Calculations on SbN9 (P-1) with r²SCAN+rVV10 yield a nearest-neighbour spacing d(N–N) of 1.13 Å and a nearest-neighbour Sb–N distance of 2.15 Å.
With r²SCAN, we obtain for Pd2Sn4Sb (R-3m) a CIELAB lightness L* of 89, a CIE 1976 a* coordinate of -1, a color parameter b* of 2 and a colour coordinate C* (CIELAB) of 2.
With r²SCAN, we obtain for Ta4SiC2 (Cmcm) (remark: metallic, and in good metals electrons carry most of the heat) an electronic thermal conductivity κe at 300 K estimated using the Wiedemann-Franz law of 13 W/m·K, a Pugh's ratio B/G of 2.10, a longitudinal speed of sound of 5.62 km/s, a shear wave velocity of 3.03 km/s, a Debye velocity of 3.38 km/s, a Debye temperature θD of 424 K and a lower limit of lattice thermal conductivity of 1.2 W/m·K.
With r²SCAN+rVV10, we obtain for VNb2TaSe8 (R3m) an abs(CQ) for V of 7.87 MHz and a highest nuclear quadrupole resonance frequency of vanadium of 1.69 MHz.
Calculations on K2TeS3 (P21/c) with r²SCAN+rVV10 yield a mean net atomic charge of K from Bader analysis of 0.82 e, a mean net atomic charge of Te from Bader analysis of 1.19 e and a mean net atomic charge of S from Bader analysis of -0.94 e.
Calculations on InMgLi2 (Fm-3m) with r²SCAN yield a reflectance dip wavelength of 690 nm and a minimum reflectance of the dip of 47 %.
With r²SCAN, we obtain for RuHfSr2O6 (Fm-3m) a ΔHf of -2.83 eV per atom.
Calculations on PbMg5Li3Sb3 (R3m) with r²SCAN+rVV10 yield a hole effective mass in the ab plane of 0.32 m0 and an effective hole mass along the crystallographic c axis of 38 m0.
Calculations on CuEu (Pm-3m) with r²SCAN yield an abs. cross section per particle volume (small sphere in water, 400–700 nm) of 22 μm²/μm³ and an abs. cross section per particle volume (small sphere in water, 700–1350 nm) of 12 μm²/μm³.
With r²SCAN+rVV10, we obtain for BiLa4As2 (Cmcm) a net spin moment of 0.14 μB/atom.
With r²SCAN, we obtain for B82 InNi2 a nearest-neighbour Ni–In distance of 2.46 Å and a nearest-neighbour spacing d(Ni–Ni) of 2.59 Å.
With r²SCAN+rVV10, we obtain for ZrNH3F4 (P-1) a valence band DOS mass of 2.8 m0, a valence-band effective DOS at 300 K of 1.2e+20 cm^-3 and an energy separation ΔE to the next valence band of 0.13 eV.
With r²SCAN+rVV10, we obtain for SnRbCl2F (P21/m) a per-atom electron population of the occupied Cl(3p) states of 5.5, a mean energy of the filled chlorine 3p states measured from the valence band edge of -2.33 eV, a per-atom electron population of the occupied F(2p) states of 5.7 and a mean energy of the filled fluorine 2p states measured from the valence band edge of -3.92 eV.
Calculations on SnGaV6 (Amm2) with r²SCAN yield a density of states at the Fermi energy of 0.72 per eV per atom.
With r²SCAN, we obtain for In3Cu3Sr (Pmmn) an abs. cross section per particle volume (small sphere in water, 400–700 nm) of 18 μm²/μm³ and an abs. cross section per particle volume (small sphere in water, 700–1350 nm) of 3.4 μm²/μm³.
Calculations on RhNiAs (P4/nmm) with r²SCAN yield a free-carrier plasma energy without interband screening of 3.31 eV, a minimum Drude plasma frequency over polarization directions of 2.89 eV, a lowest plasmon excitation energy of 19.74 eV, a solar-weighted absorptance of an optically thick sample of 47 %, a daylight transmittance of a 10 nm film of 23 % and a spectral width of the hyperbolic regime of 0.00 eV.
Calculations on Pt3Co3Ti2 (Pmmm) with r²SCAN yield a net spin moment of 0.34 μB/atom.
With r²SCAN+rVV10, we obtain for SnGeTeSe (R3m) a B0 of 23 GPa.
With r²SCAN, we obtain for Ti3MoC3 (Cmcm) a stiffness coefficient c11 of 495 GPa, a stiffness coefficient c12 of 142 GPa, a stiffness coefficient c13 of 121 GPa, a stiffness coefficient c22 of 476 GPa, a stiffness coefficient c23 of 125 GPa and a stiffness coefficient c33 of 466 GPa.
Calculations on CsIn2PuBr6 (P1) with r²SCAN+U yield a per-atom electron population of the occupied Pu(5f) states of 5.2, a mean energy of the filled plutonium 5f states measured from the valence band edge of -0.93 eV, a per-atom electron population of the occupied Br(4p) states of 5.4 and a mean energy of the filled bromine 4p states measured from the valence band edge of -2.34 eV.
With r²SCAN, we obtain for AuRu2Pa (P4/mmm) a protactinium site moment of -0.09 μB, a ruthenium site moment of 0.30 μB and a gold site moment of 0.04 μB.
With r²SCAN, we obtain for MoSc6Sb2 (P-62m) an average Bader volume of Sc of 13.6 Å³, an average Bader volume of Mo of 44.3 Å³ and an average Bader volume of Sb of 39.6 Å³.
Calculations on Al2GaZn (P63/mmc) with r²SCAN yield a resistivity × MFP, worst axis of 7.71 ×10⁻¹⁶ Ω m².
Calculations on CaPt2Sb2 (P21/m) with r²SCAN yield a stiffness coefficient c11 of 135 GPa, a stiffness coefficient c12 of 75.3 GPa, a stiffness coefficient c13 of 95.7 GPa, a stiffness coefficient c22 of 122 GPa, a stiffness coefficient c23 of 82.8 GPa and a stiffness coefficient c33 of 126 GPa.
With r²SCAN, we obtain for AlPt4La2Si3 (P-4m2) a shear modulus of 49.6 GPa, a tensile modulus of 134 GPa, a Poisson ratio (ν) of 0.35, a crystallographic density Dx of 10.5 g cm⁻³, a bulk modulus under hydrostatic loading of 147 GPa and an elastic anisotropy index Aᵁ of 1.3.
With r²SCAN, we obtain for Hg2Y (P6/mmm) a spectral width of the hyperbolic regime of 0.00 eV and a ⟨ε2^inter⟩ (800–2500 nm) of 21.
With r²SCAN, we obtain for the 57Fe Mössbauer spectrum of FeTi6N4 (Cmcm) a Fe isomer shift δ (vs. α-Fe) of -0.51 mm/s, an electric quadrupole splitting at the iron nucleus of 1.00 mm/s, a principal component of the electric field gradient at the iron site of 5.40 ×10²¹ V/m² and a quadrupole asymmetry parameter for iron of 0.83.
With r²SCAN, we obtain for HoCu4Au (F-43m) a per-atom electron population of the occupied Ho(5d) states of 2.6, an occupied Ho 5d band centre relative to EF of -2.96 eV, a per-atom electron population of the occupied Cu(3d) states of 9.7, an occupied Cu 3d band centre relative to EF of -3.08 eV, a per-atom electron population of the occupied Au(5d) states of 9.6 and an occupied Au 5d band centre relative to EF of -4.88 eV.
With r²SCAN, we obtain for Ga4Sc3Ca (P4/mmm) a Ca 3d partial density of states at the Fermi level per eV per Ca atom of 0.26, a Sc 3d partial density of states at the Fermi level per eV per Sc atom of 0.72, a Ga 4s partial density of states at the Fermi level per eV per Ga atom of 0.029 and a Ga 4p partial density of states at the Fermi level per eV per Ga atom of 0.20.
Calculations on Zn3PI3 (Pm) with HSE yield a calculated lowest direct bandgap of 3.07 eV, a calculated band gap in the presence of spin-orbit coupling of 2.88 eV and a calculated minimum direct band gap with spin-orbit coupling of 2.88 eV.
Calculations on Pt5La2Si (Imm2) with r²SCAN yield a density of states at the Fermi energy of 0.25 per eV per atom.
With r²SCAN, we obtain for Li3AmS3 (R-3) a principal component of the electric field gradient at the lithium site of -0.04 ×10²¹ V/m², a principal component of the electric field gradient at the sulfur site of -1.91 ×10²¹ V/m², a quadrupole asymmetry parameter for sulfur of 0.40, an abs(CQ) for S of 3.20 MHz and a highest nuclear quadrupole resonance frequency of sulfur of 1.64 MHz.